Calculated properties

At the PBEsol on HSE06 geometries level, the Ga$_{\mathrm{Al}}$–V$_{\mathrm{O}}$ pair in theta-Al$_2$O$_3$ (charge -1, spin 1/2, on the Al site with 4 O at a mean 1.77 Å and the O site with 3 Al at a mean 1.79 Å, about C1 symmetry, nucleus: Al with 5 O at 1.89 to 2.05 Å, with the most spin) shows a ∫(ρ↑ − ρ↓) dV over the atom's Voronoi cell of 0.243 electrons.

According to r2SCAN, an O atom (bonded to 3 In and 1 Ga at 1.89 to 2.24 Å) in indium gallium oxide (amorphous, 3 In per 1 Ga) (defect-free, melt-quenched sample 8) (remark: such values missed their lab check; a learned potential made the glass) has a ¹⁷O quadrupolar coupling constant C_Q of 1.75 MHz and an electric field gradient asymmetry parameter of 0.43.

At the r²SCAN+rVV10 level, the reaction Si-H + H2 → Si-H + H2 of one molecule with one Si-H bond in a-SiCN:H with 21 at.% H (modeled as Si$_{46}$N$_{32}$C$_{26}$H$_{28}$) (for the bond that gave the lowest TS in the search) (remark: barely checked against measurements; the glass is a bond-switching model; this glass's gap and easiest reactions may be those of defects; probably about 0.2 eV too low, to judge by coupled cluster on molecules) shows a barrier to reaction from the molecule's energetically most favourable state beside the bond of 2.30 eV.

According to r²SCAN on HSE06 geometries, Zn$_{\mathrm{La}}$ in hexagonal La$_2$O$_3$ (charge +2, spin 3/2, about C3v symmetry, nucleus: La with 7 O at 2.30 to 2.70 Å, 2.7 Å from the atom with the most spin, mean of 3 alike) (remark: a lower, rearranged state exists; the ground state is unsure; the isotropic part lacks core polarization) has an isotropic HFCC for lanthanum-139 of -1.71 MHz and an anisotropic ¹³⁹La hyperfine coupling constant b (A∥ = a + 2b) of 10.2 MHz.

At the rev-vdW-DF2 level, Ir(hfac)(CO)$_2$* → Ir(CF$_3$C(O)CC(CF$_3$)O)(CO)$_2$* + H* on Ir(111) + 5.6 CO/nm² (1.61 nm² cell, hfac: hexafluoroacetylacetonate) (remark: this method missed its lab check on clean surfaces' barriers) shows an intrinsic activation energy of the surface step, from the adsorbed reactant of 0.76 eV and a transition-state energy relative to the gas-phase reactant of -0.76 eV.

According to r2SCAN, vacancy-compensated Lu-doped Pca2₁ Hf$_{0.5}$Zr$_{0.5}$O$_2$, Lu on 6.25% of cation sites and vacancies on 1.56% of O sites ((001) film, -2% biaxial strain, Hf$_{15}$Zr$_{15}$Lu$_2$O$_{63}$ SQS cell, homogeneous polarization switching with polar and spacer layers interchanged) (remark: the same calculation in r2SCAN+rVV10 missed its lab check; real films switch at far lower fields) has an E$_c$,int from the path's maximum slope, forward direction of 11.0 MV/cm and a backward-switching intrinsic E$_c$, from the steepest gradient of the energy–polarization path of 9.5 MV/cm.

According to r²SCAN-D4/SMD//B3LYP-D4, aqueous Ga-N scission with the HF/H$_3$O⁺ pair as the etchant (Ga(NH$_2$)$_2$(NH$_3$)-NHGa(NH$_2$)$_2$(NH$_3$) cluster for GaN) (3 extra explicit H2O, [preassociated etchant] = 1 M, via initial coordination of the entering group to the metal) (remark: this method missed its lab check; the metal has fewer neighbors than in many solids, so may react far more easily than its film; the metal may hold too few waters; ωB97M-V's barriers on metals are below measured ones; forms with a further bridge, which can be much lower, were left out) has a Gibbs free energy of activation ΔG‡ at 25 °C for the greatest climb from the reactants or any previously reached minimum of 68.1 kJ/mol and a log10 of the per-bond transition state theory rate in s⁻¹ at 25 °C with 1 M preformed etchant complex of 0.9.

At the RPBE ΔSCF on r²SCAN+rVV10 geometries level, a surface Co atom (bonded to 9 Co, and to S of the adsorbate; 0.1 Å above the adsorbate-free surface's top heavy atom; one of 3 alike) beside reacted SF4 (split into F2S (on Co) and 2 × F (on Co)) on pristine Co(0001) (adsorbate coverage of 1.19 per nm²) (remark: its lab check passed, but had no case like this; its calibration, in a metal, may not carry over; other products may be lower; about the mean of a spin-split line) shows a Co 2p3/2 binding energy (referenced to the Fermi level, calibrated to one measured line) of 778.35 eV.

At the TASK level, gallium vacancy near the heterointerface of pseudomorphic Al$_{0.5}$Ga$_{0.5}$N grown on GaN(0001) (in GaN, 6.2 Å from interface 1 (GaN (0001), Ga face, against Al$_{0.5}$Ga$_{0.5}$N), 4 N neighbours) (remark: one site in one model; one charge is only metastable; the defect moves or rebonds away from this site; the same calculation in HSE06 missed its lab check) shows an energy of the +4/+3 transition level relative to the valence-band edge of GaN of -0.40 eV.

At the transition-state theory with Eckart tunneling on PW6B95-D3(BJ)//ωB97X-D3(BJ) level, the reaction InCl$_3$(g) + Si$_2$Cl$_6$(g) → In(SiCl$_3$)Cl$_2$(g) + SiCl$_4$(g) (remark: not checked against measurements) shows a log₁₀[k$_∞$(100 °C)/(cm³ molec⁻¹ s⁻¹)] of -33.2, a log₁₀[k$_∞$(200 °C)/(cm³ molec⁻¹ s⁻¹)] of -29.5, a log₁₀[k$_∞$(300 °C)/(cm³ molec⁻¹ s⁻¹)] of -27.0 and a log₁₀[k$_∞$(400 °C)/(cm³ molec⁻¹ s⁻¹)] of -25.3.

According to r2SCAN, an In atom (bonded to 5 O at 2.05 to 2.23 Å) in In-Ga-Zn oxide (amorphous, 2:3:1 metal atomic ratio) (defect-free, melt-quenched sample 3) (remark: such values missed their lab check, which had only other elements; a learned potential made the glass) has a ¹¹⁵In nuclear quadrupole coupling constant (C_Q) of 175 MHz and an electric field gradient asymmetry parameter of 0.62.

At the level of a mean-field microkinetic model on rev-vdW-DF2 (worse than guessing on published processes), [CuI]3 + B$_2$H$_6$ thermal ALD of Cu on an Cu(111) substrate (doses: 10 Pa for 2 s then 100 Pa for 10 s, with 5 s purges) (remark: this model missed its lab check; growth may be false or begin too cold, as the functionals may put it too far downhill; unlimited, CVD-like growth from an endless supply of gas, with solid B favoured) shows a net Cu growth per cycle at 400 °C of 9.5 atoms/nm².

At the PBEsol with spin-orbit coupling level, a CuInP2S6-type monolayer of CuGaP2S6 in its polar form (the polar form is taken with its dipole pointing up, doped by two symmetric gates, carriers at 300 K, atoms held fixed) (remark: not checked against measurements; rough if the carriers fill a light pocket) shows a μ − E$_{VBM}$ at an areal hole density of 10×10¹³ cm⁻² of -99 meV, a μ − E$_{VBM}$ at an areal hole density of 3×10¹³ cm⁻² of -26 meV, a μ − E$_{VBM}$ at an areal hole density of 1×10¹³ cm⁻² of 15 meV, a Fermi level relative to the conduction band minimum at an electron density of 1×10¹³ cm⁻² of 78 meV and a Fermi level relative to the conduction band minimum at an electron density of 3×10¹³ cm⁻² of 204 meV.

According to rev-vdW-DF2//r²SCAN+rVV10, the ligand transfer F* + BCl3 → Cl* + BFCl2, which hands Cl to a top Al atom (originally bonded to 6 F) on 6-fold site of α-AlF$_3$(01$\bar{1}$2) (1.92 nm² slab cell) (remark: not checked against measurements) has an energy of the deepest minimum found relative to the separated reactants of -1.14 eV and a reaction energy from the deepest bound state found to the separated products of 0.94 eV.

According to rev-vdW-DF2, 3-atom Sn cluster on the clean buckled-dimer Ge(100)-p(2×2) surface (unreacted adsorbed state) (remark: the same calculation in r2SCAN+rVV10 missed its lab check; the flat form isn't level) has an energy of the non-flat (heaped or upright) geometry referenced to the flat-lying geometry of 1.58 eV.

At the transition-state theory on HSE06-D3(BJ)//r²SCAN+rVV10 level, the etch step (*O)SiF3 + H2O(g) → *OH + SiF3(OH)(g) (H2O breaking the last Si-O back bond; once the site has reacted with 2 HF) on a-SiO$_2$ with 4.1 F atoms/nm² (surface Si with pre-reaction bonds to F of 1.56, 1.57 and 1.57 Å and to O of 1.60 Å, of which the 1.60 Å one breaks, lateral cell area 1.45 nm²) (remark: r2SCAN+rVV10 missed its lab check on barriers; one patch of a glass that a learned potential made; one site of one small amorphous model; the surface is metastable, as it has a lower form) shows a log10(r/s⁻¹) for barrier crossing per vacant site from the gas at 1 Torr and 25 °C of -9.5, a log10(r/s⁻¹) for barrier crossing per vacant site from the gas at 1 Torr and 250 °C of -4.7, a log10(r/s⁻¹) for barrier crossing per vacant site from the gas at 1 Torr and 600 °C of -2.1, a log₁₀ of the surface reaction rate constant k (s⁻¹) from the adsorbed state at 25 °C of -7.7, a log₁₀ of the surface reaction rate constant k (s⁻¹) from the adsorbed state at 250 °C of 0.5 and a log₁₀ of the surface reaction rate constant k (s⁻¹) from the adsorbed state at 600 °C of 4.9.